1. CsCeSe2 (space group P63/mmc): r²SCAN+rVV10 electron density-of-states effective mass 11 m₀, effective density of states at the conduction band edge at 300 K 9e+20 cm⁻³, splitting between the lowest CB and the next like-spin CB 0.00 eV, DOS effective mass m*_DOS (holes) 26 m₀, N_V (300 K) 3.3e+21 cm⁻³, spacing between the uppermost valence band and the next one of like spin 0.00 eV
2. FrAgNpSe3 (space group Cmcm): r²SCAN+rVV10 electron density-of-states effective mass 7.5 m₀, effective density of states at the conduction band edge at 300 K 5.2e+20 cm⁻³, splitting between the lowest CB and the next like-spin CB 0.00 eV, effective mass of a hole (m*_h) 2.5 m₀, DOS effective mass m*_DOS (holes) 3.0 m₀, N_V (300 K) 1.3e+20 cm⁻³
3. CoNb2O6 (space group C2/m): r²SCAN+U electron density-of-states effective mass 3.1 m₀, effective density of states at the conduction band edge at 300 K 1.4e+20 cm⁻³, splitting between the lowest CB and the next like-spin CB 0.04 eV, effective mass of a hole (m*_h) 4.6 m₀, DOS effective mass m*_DOS (holes) 3.7 m₀, N_V (300 K) 1.8e+20 cm⁻³
4. LiBa3TaO6 (space group R-3c): DFT-r2SCAN electron density-of-states effective mass 2.2 m₀, effective density of states at the conduction band edge at 300 K 8.3e+19 cm⁻³, energy separation between the two lowest conduction bands 0.44 eV, effective mass of a hole (m*_h) 4.3 m₀, DOS effective mass m*_DOS (holes) 11 m₀, N_V (300 K) 9.6e+20 cm⁻³
5. Rb2Ba(SeO3)2 (space group R-3m): r²SCAN+rVV10 electron density-of-states effective mass 4.3 m₀, effective density of states at the conduction band edge at 300 K 2.3e+20 cm⁻³, energy separation between the two lowest conduction bands 0.44 eV, effective mass of a hole (m*_h) 2.1 m₀, DOS effective mass m*_DOS (holes) 4.1 m₀, N_V (300 K) 2.1e+20 cm⁻³
6. RbLaTe4 (space group P4/nbm): r²SCAN+rVV10 electron density-of-states effective mass 2.5 m₀, effective density of states at the conduction band edge at 300 K 1e+20 cm⁻³, energy separation between the two lowest conduction bands 0.12 eV, effective mass of a hole (m*_h) 0.50 m₀, DOS effective mass m*_DOS (holes) 1.0 m₀, N_V (300 K) 2.6e+19 cm⁻³
7. CeCuSe2 (space group P2_1/c): DFT-r2SCAN electron density-of-states effective mass 4.0 m₀, effective density of states at the conduction band edge at 300 K 2e+20 cm⁻³, splitting between the lowest CB and the next like-spin CB 0.00 eV, exchange splitting between the conduction band minima of the two spin channels 0.17 eV, effective mass of a hole (m*_h) 5.2 m₀, DOS effective mass m*_DOS (holes) 2.5 m₀
8. CsGaCl4 (space group Pnma): r²SCAN+rVV10 electron density-of-states effective mass 0.63 m₀, effective density of states at the conduction band edge at 300 K 1.3e+19 cm⁻³, energy separation between the two lowest conduction bands 0.14 eV, effective mass of a hole (m*_h) 5.5 m₀, DOS effective mass m*_DOS (holes) 10 m₀, N_V (300 K) 7.9e+20 cm⁻³